compound, system, method, remark, result
methylated amorphous SiO2 with 2.8 × 10¹⁴ Si-CH3/cm² and 1.4 × 10¹⁴ OH/cm² (SiOCH model), "reaction O-H* + HfCl4 → O-HfCl3* + HCl at a full inhibitor layer of butylphosphonic acid (bound by BuPO3H2 + OH* → PC4H10O3* + H2O; 0.7 per nm²), 1.45 nm² cell", ωB97M-V//r2SCAN+rVV10, not checked against measurements; one patch of a glass that a learned potential made; the slab may have a lower form, "transition-state energy (relative to the separated reactants) 0.27 eV; activation barrier (from the adsorbed state) 2.04 eV; shift of the transition-state energy by the inhibitor (inhibited less uninhibited surface, each at its best site) 0.49 eV; reaction energy (from the separated reactants to the adsorbed products) -0.13 eV; reaction energy (from the separated reactants to the separated products) 0.22 eV"
bare Ru(0001), "reaction HfCp(NMe2)3 → Hf(C5H5)(NMe2)2* + NMe2* (HfCp(NMe2)3 = (cyclopentadienyl)tris(dimethylamido)hafnium) at a full inhibitor layer of butylphosphonic acid (bound by BuPO3H2 → PC4H10O3* + ½ H2; 5.7 per nm²), less one molecule per cell,, 1.57 nm² cell", optB88-vdW//r2SCAN+rVV10, "not checked against measurements; a surface atom is drawn up, over an unknown barrier; from a constrained structure, not a true saddle; its electronic state is in doubt; the reference layer relaxed to a lower form", "transition-state energy (relative to the separated reactants) 6.67 eV; activation barrier (from the adsorbed state) 7.53 eV; shift of the transition-state energy by the inhibitor (inhibited less uninhibited surface, each at its best site) 8.37 eV"